Within RPBE//rev-vdW-DF2, the reaction SiH2OC(CH3)(CHC(CH3)(O))* → SiHOC(CH3)(CHC(CH3)(O))* + H* on Mo(321) (remark: not checked against measurements) is found to have a reaction energy with each species adsorbed separately of -0.87 eV.